Compound  System  Theory  Remark  Result
SiH3N(CH3)2 adsorbed on Si-terminated C54-TiSi2(111) precovered with 8.8 Si per nm²  1.36 nm² cell  RPBE//rev-vdW-DF2  the same calculation in rev-vdW-DF2 missed its lab check on clean surfaces  adsorption energy E_ads (negative = bound) 0.19 eV
Al(NMe2)3 adsorbed on Si(111), with one H on each top Si atom  coverage 0.87 × 10¹⁴ cm⁻², molecular state  r2SCAN+rVV10  not checked against measurements; counts from the monomer, though the vapour can be largely dimers  adsorption energy (negative if bound) -0.61 eV
adsorbed AlH3(N(CH3)3) on Ru(0001) bearing 9.8 preadsorbed O per nm²  cell cross-section 1.02 nm^2  r2SCAN+rVV10//rev-vdW-DF2  the same calculation in rev-vdW-DF2 missed its lab check on clean surfaces; it may split as it lands  adsorption energy E_ads (negative = bound) -4.30 eV; adsorption energy difference from the bare surface (positive if weaker) 0.46 eV
SiMe4 adsorbed on bare MgO(100)  coverage 0.71 × 10¹⁴ cm⁻², molecular state  ωB97M-V//r2SCAN+rVV10  not checked against measurements  adsorption energy (negative if bound) -0.44 eV
CH3CH2CH2CH3 adsorbed on Rh(100)  -  RPBE//rev-vdW-DF2  the same calculation in rev-vdW-DF2 missed its lab check  adsorption energy E_ads (negative = bound) 0.34 eV; formation energy referenced to gas-phase CH4 and H2 2.72 eV
Ni(Me-amd)2 adsorbed on Ni/Si-terminated NiSi(111) precovered with 3.9 I per nm²  1.54 nm² cell, Me-amd: N,N'-dimethylacetamidinate  optB88-vdW//rev-vdW-DF2  the same calculation in rev-vdW-DF2 missed its lab check on clean surfaces; the surface itself rearranges; the layer rearranges into a higher form than its reference, and a lower one may exist; an adsorbed state may be short-lived; it may split as it lands  adsorption energy E_ads (negative = bound) -3.79 eV; adsorption energy difference from the bare surface (positive if weaker) 1.17 eV
SiF4 on Ru/Si-terminated RuSi(110) (CsCl type) with 3.1 Cl/nm² precoverage  cell cross-section 0.97 nm^2  rev-vdW-DF2  this method missed its lab check on clean surfaces  adsorption energy E_ads (negative = bound) -0.25 eV; adsorption energy difference from the bare surface (positive if weaker) -0.05 eV
SiCl3CH3 adsorbed on Ti5Si3(0001) exposing both Si and Ti atoms  -  rev-vdW-DF2  this method missed its lab check; the program warned about an electronic state  adsorption energy E_ads (negative = bound) -1.04 eV; E_form using CH4, SiH4, HCl and H2 gases as references -3.42 eV
TaCl5 adsorbed on chlorinated m-HfO2(-111) (2.3 nm⁻² terminal Cl, 6.9 nm⁻² bridging Cl)  coverage 0.76 × 10¹⁴ cm⁻², molecular state  RPBE-D3//r2SCAN+rVV10  not checked against measurements  adsorption energy (negative if bound) -0.53 eV
InMe3 adsorbed on 4H-SiC(000-1), with one H on each top C atom  coverage 1.02 × 10¹⁴ cm⁻², molecular state  rev-vdW-DF2//r2SCAN+rVV10  not checked against measurements  adsorption energy (negative if bound) -0.45 eV
CH2CHCHCH2 adsorbed on HfN(100) exposing both Hf and N atoms  -  r2SCAN+rVV10//rev-vdW-DF2  the same calculation in rev-vdW-DF2 missed its lab check  adsorption energy E_ads (negative = bound) -2.96 eV; formation energy referenced to gas-phase CH4 and H2 2.39 eV
trimethylsilane molecule on a clean Cu(100) surface  coverage 0.99 × 10¹⁴ cm⁻², molecular state  vdW-DF2  the same calculation in r2SCAN+rVV10 missed its lab check  adsorption energy (negative if bound) -0.45 eV
RuCp2 adsorbed on GaN(10-10), with one NH2 on each top Ga and one H on each top N  coverage 1.01 per nm², intact  ωB97M-V//r2SCAN+rVV10  not checked against measurements  adsorption energy (negative if bound) -0.69 eV
Si2Cl6 adsorbed on Si-terminated PtSi(011) (axes b < a < c) precovered with 3.8 CH2CHCH2 per nm²  cell cross-section 1.58 nm^2  r2SCAN+rVV10//rev-vdW-DF2  the same calculation in rev-vdW-DF2 missed its lab check on clean surfaces  adsorption energy E_ads (negative = bound) -0.66 eV; adsorption energy difference from the bare surface (positive if weaker) -0.09 eV
hexafluoroacetylacetone (enol) adsorbed on fluorinated monoclinic ZrO2(-111), with 18.0 F per nm²  coverage 0.75 × 10¹⁴ cm⁻², molecular state  r2SCAN+rVV10  not checked against measurements; the surface is metastable, as it has a lower form; a bond of the surface opens  adsorption energy (negative if bound) -1.10 eV
CH3CH(CH3)OH(ads) on I-precovered Mo(110) with an I areal density of 5.3 × 10^14 cm⁻²  cell cross-section 1.12 nm^2  r2SCAN+rVV10//rev-vdW-DF2  the same calculation in rev-vdW-DF2 missed its lab check on clean surfaces  adsorption energy E_ads (negative = bound) -0.89 eV; adsorption energy difference from the bare surface (positive if weaker) 0.30 eV